Q: What does DFT (PBEsol) give for ZrNb₂C₃ [#71]?
A: The density is 7.52 g/cm³, the energy above competing phases is 18 meV/atom and the states at Fermi level is 0.32 per eV per atom.

Q: What does DFT (r2SCAN) give for MnFe₅Al₄ [#47]?
A: The density is 5.73 g/cm³, the energy above competing phases is 81 meV/atom, the cohesive energy is 4.26 eV/atom and the states at Fermi level is 0.47 per eV per atom.

Q: What does DFT (r2SCAN) give for Cu₂HgSiSe₂S₂ [#5]?
A: The density is 5.77 g/cm³, the energy above competing phases is 21 meV/atom and the cohesive energy is 3.41 eV/atom.

Task: estimate the DFT (r2SCAN) result for Mg₂BN₂Cl [#15].
Answer: density 2.29 g/cm³, energy above competing phases -4 meV/atom and cohesive energy 4.80 eV/atom
In experiments on Mg2BN2Cl (orthorhombic), the density is 2.385 g/cm³ (powder, X-ray density).

Task: estimate the DFT (r2SCAN) result for Sr3Al2O6 [P1].
Answer: density 4.02 g/cm³, energy above competing phases 27 meV/atom and cohesive energy 5.88 eV/atom

Task: estimate the DFT (r2SCAN) result for SrV₃O₆ [#71].
Answer: density 4.98 g/cm³, energy above competing phases 159 meV/atom and cohesive energy 5.97 eV/atom

Task: estimate the DFT (r2SCAN) result for Ti3NiZn2 [P4mm].
Answer: density 6.29 g/cm³, energy above competing phases 44 meV/atom, cohesive energy 3.87 eV/atom and states at Fermi level 0.53 per eV per atom

Q: What does DFT (r2SCAN) give for Pd6SnSb [P4/mmm]?
A: The density is 11.30 g/cm³, the energy above competing phases is 32 meV/atom, the cohesive energy is 4.22 eV/atom and the states at Fermi level is 0.47 per eV per atom.